Simulation summary

NbRuCo4 (F-43m) by DFT (LDA) (remark: doubtful) -> magnetocrystalline anisotropy energy (positive for an easy axis) 0.000 meV atom⁻¹, magnetocrystalline anisotropy constant K (K > 0 for an easy axis) 0.000 MJ/m³, atomic orbital magnetic moment (most magnetic element) 0.052 μB
ordered GaTe$_{0.625}$Se$_{0.375}$ (Pm, #6), Pm configuration, 19% heteroatomic pairs by B3PW91 -> computed band gap 1.55 eV
In$_{3}$Al$_{2}$AsSb$_{4}$ (Imm2, #44) by r2SCAN+D3(BJ) -> reciprocal of the direction-averaged inverse hole effective mass 0.115 m₀
Ru$_{2}$IrO$_{6}$ (P-3m1, #164), +1.6% equibiaxial strain in (0001) by AM05 -> electronic DOS in a window of about ±0.2 eV centered on the Fermi energy 0.339 states/eV per atom
CoNiCu$_{6}$ (P4/mmm, #123) by DFT-r2SCAN -> electronic DOS in a window of about ±0.2 eV centered on the Fermi energy 0.440 states/eV per atom, spin polarisation in the vicinity of the Fermi level -23.80 %, largest atomic spin magnetic moment 1.858 μB
Sb$_{2}$Te$_{3}$ (P2$_{1}$/m, #11) by r2SCAN+D4 -> electron band mass 0.08 m₀
Ni$_{5}$CuP (P4/mmm, #123), using the Pt$_{5}$CuP cell parameters by optPBE-vdW -> magnetization M 0.07 μB per atom
Ba$_{2}$BiBr (R-3m, #166), -1% equibiaxial strain in (0001) by DD-RSH-CAM -> computed band gap 1.55 eV
RuPtP (F-43m, #216) by SCAN -> computed band gap 0.00 eV
ordered Cd$_{0.25}$Hg$_{0.75}$S (R3m, #160), ε_[11-20] = -2.4%, uniaxial by DFT-HSE06 -> computed band gap 0.66 eV
CoAl$_{6}$Ge$_{2}$ (P-62c, #190) by MACE-MPA-0 (machine-learned potential) -> mean atomic volume 16.1 A^3/atom
Pt$_{2}$NiAgCu$_{8}$ (P2/m, #10) by MACE-MPA-0 (machine-learned potential) -> bulk elastic modulus 147 GPa
PbMgSe$_{2}$ (Pmmn, #59), shear strain of +1.5% between the [010] and [100] directions by DFT-HSE06 -> computed lowest direct bandgap 1.957 eV
ScAgIn2 (P4/mmm), P4/mmm order with 67% unlike pairs by DFT-PBEsol -> mean atomic volume 20.4 A^3/atom
NaCd$_{2}$AlTe$_{4}$ (I-42m, #121) by DFT (LDA) -> electron band mass 0.11 m₀
URuIn$_{5}$ (P4/mmm, #123) by DFT-PBEsol (remark: not the ground state) -> ΔE$_{f}$ -0.04 eV atom⁻¹
YV$_{2}$Al$_{4}$ (I4/mmm, #139) by MACE-MPA-0 (machine-learned potential) -> C$_{44}$ 66.34 GPa, Poisson's ratio ν$_{H}$ in the Hill approximation 0.227, speed of sound (longitudinal, polycrystalline) 6.860 km s⁻¹, transverse elastic wave velocity in the polycrystal 4.076 km s⁻¹, Debye temperature from elastic constants 522.2 K
HfS$_{3}$ (P2$_{1}$/m, #11), ε_[010] = +0.5%, uniaxial by HSE06+D3 -> largest Hf–ligand distance in the first coordination shell 2.694 Å, mean strain normal to the load axis -0.105 %
Sr$_{2}$FeCuP$_{2}$ (P-6m2, #187) by r2SCAN+SOC (remark: not the ground state) -> electronic DOS in a window of about ±0.2 eV centered on the Fermi energy 0.610 states/eV per atom, largest atomic spin magnetic moment 2.948 μB, magnitude of the largest atomic orbital magnetic moment 0.057 μB
Mg2HfIn (P4/mmm) by DFT-HSE06 -> mean atomic volume 21.1 A^3/atom
LaInS$_{2}$ (R-3m, #166), at 1 GPa by DFT-PBEsol -> electron band mass 1.07 m₀
ordered CuTe0.25Se0.25S1.5 (P1, triclinic) by DFT-r2SCAN -> mass density 4.624 g/cm^3, mean nearest-neighbour distance 2.279 Å, a-axis length 6.272 Å, lattice parameter b 6.275 Å, length of lattice vector c 7.195 Å, average of the 4 shortest interatomic distances from the Cu site 2.321 Å
Ga$_{2}$P$_{2}$Se$_{3}$Te$_{3}$ (P2/m, #10) by r2SCAN+D3(BJ) -> mass density 5.793 g/cm^3, mean nearest-neighbour distance 2.619 Å, a-axis length 6.552 Å, lattice parameter b 3.837 Å, length of lattice vector c 9.639 Å, β angle of the conventional unit cell 103.7 °
Pb$_{2}$MgSi$_{2}$O$_{7}$ (P-42$_{1}$m, #113) by WC (remark: doubtful: it includes the strain energy of another functional's geometry) -> ΔE$_{f}$ -2.28 eV atom⁻¹
NbIrGe (P-42m, #111) by optB86b-vdW -> electronic DOS in a window of about ±0.4 eV centered on the Fermi energy 0.310 states/eV per atom
Sc3TiSn2N2 (P3m1) by DFT-HSE06 -> C$_{33}$ 267.1 GPa, C$_{44}$ 84.58 GPa, Poisson's ratio ν$_{H}$ in the Hill approximation 0.219, speed of sound (longitudinal, polycrystalline) 6.554 km s⁻¹, transverse elastic wave velocity in the polycrystal 3.933 km s⁻¹, Debye temperature from elastic constants 513.3 K
HfTi$_{2}$N$_{3}$ (P2$_{1}$/m, #11) by MACE-MPA-0 (machine-learned potential) -> lowest optical-branch frequency at the BZ center (negative for an imaginary mode) 99.87 1/cm
MgRh2CoC (P4/mmm) by SevenNet-l3i5 (machine-learned potential) -> ΔE$_{f}$ -0.22 eV atom⁻¹
C14H14N4O6 (P-1), at 3 GPa by RS-DDH -> computed band gap 4.67 eV
PtZn2Ge (P63/mmc), -3% biaxial strain in the (0001) plane by PET-OMat-S (machine-learned potential) -> E(ε) − E(0) 26.66 meV atom⁻¹, average in-plane stress (σ$_{xx}$ + σ$_{yy}$)/2 (tensile > 0) -9.360 GPa
CdHgSTe (P3m1, #156), +1.5% equibiaxial strain in (11-20) by DFT (LDA) -> lowest optical-branch frequency at the BZ center (negative for an imaginary mode) 25.77 1/cm
Bi$_{3}$AsTe$_{6}$ (R3m, #160) by SCAN+rVV10 -> computed band gap 0.26 eV